{"compound": "Ag2SrSbAs", "space_group": "P4/nmm", "system": "(100) surface, 11.5 Å film", "method": "r2SCAN+SOC", "density of states within about 0.2 eV of the Fermi level [states/eV per atom]": 0.452}
{"compound": "intermetallic NbFe4Pt5", "space_group": "P4/mmm", "system": "(101) surface, 10.8 Å film", "method": "MGGAC", "density of states within about 0.2 eV of the Fermi level [states/eV per atom]": 0.594, "spin polarisation near the Fermi level [%]": -37.29, "largest spin moment on one atom [μB]": 3.414}
{"compound": "intermetallic CaMg5Sn6", "system": "film with its surfaces parallel to the (010) planes, about 14 Å thick ({110} on the underlying tetragonal axes), with Li for the outermost Mg", "method": "PBEsol", "remark": "doubtful", "density of states within about 0.2 eV of the Fermi level [states/eV per atom]": 0.357}
{"compound": "intermetallic RhCoZnSn", "space_group": "F-43m", "method": "LDA", "density of states within about 0.2 eV of the Fermi level [states/eV per atom]": 0.720, "mean Fermi velocity [10⁵ m/s]": 3.072, "largest spin moment on one atom [μB]": 0.001}
{"compound": "intermetallic BaPtAuBi2", "space_group": "P2_1/m", "system": "(100) surface, 10.0 Å film", "method": "HSE06", "density of states within about 0.2 eV of the Fermi level [states/eV per atom]": 0.331}
{"compound": "intermetallic VWRu", "space_group": "P4/nmm", "system": "(100) surface, 6.1 Å film", "method": "r²SCAN", "density of states within about 0.2 eV of the Fermi level [states/eV per atom]": 1.062}
{"compound": "Sc3Ru3Ge2Si", "space_group": "P-62m", "system": "(10-10) surface, 12.0 Å film", "method": "PBEsol", "density of states within about 0.2 eV of the Fermi level [states/eV per atom]": 0.515}
{"compound": "intermetallic TiMnFePt", "space_group": "F-43m", "system": "(110) surface, 8.5 Å film", "method": "optPBE-vdW", "remark": "doubtful", "density of states within about 0.2 eV of the Fermi level [states/eV per atom]": 0.835, "spin polarisation near the Fermi level [%]": -3.55, "largest spin moment on one atom [μB]": 3.511}
{"compound": "LaTaSi3", "system": "(11-20) film, about 9 Å thick (on the ordered crystal's own axes)", "method": "r²SCAN", "density of states within about 0.2 eV of the Fermi level [states/eV per atom]": 0.667}
{"compound": "MgYNiCu", "space_group": "F-43m", "system": "(110) surface, 4.6 Å film", "method": "HISS+SOC", "remark": "doubtful: the k-mesh, or the interpolation on it, may be too coarse", "density of states within about 0.2 eV of the Fermi level [states/eV per atom]": 0.504}
{"compound": "intermetallic Mg2Pd", "space_group": "I4/mcm", "system": "(101) surface, 4.2 Å film", "method": "r²SCAN", "remark": "doubtful", "density of states within about 0.2 eV of the Fermi level [states/eV per atom]": 0.428}
{"compound": "Mo2Ta2CN", "space_group": "P-3m1", "system": "(11-20) surface, 9.3 Å film", "method": "r2SCAN+SOC", "density of states within about 0.2 eV of the Fermi level [states/eV per atom]": 0.563}
{"compound": "HgTl", "space_group": "Pm-3m", "method": "LDA (VWN)", "density of states within about 0.2 eV of the Fermi level [states/eV per atom]": 0.523, "mean Fermi velocity [10⁵ m/s]": 11.00}
{"compound": "CoNi2Al2", "space_group": "I4/mmm", "system": "(001) surface, 7.2 Å film", "method": "LDA", "density of states within about 0.2 eV of the Fermi level [states/eV per atom]": 0.654}
{"compound": "WMo6", "space_group": "I4/mmm", "system": "(101) surface, 9.3 Å film", "method": "PBEsol", "density of states within about 0.2 eV of the Fermi level [states/eV per atom]": 0.763}
{"compound": "intermetallic Sc6Zn5Sn", "space_group": "Cmmm", "system": "(010) surface, 7.1 Å film", "method": "PBEsol", "density of states within about 0.2 eV of the Fermi level [states/eV per atom]": 0.992}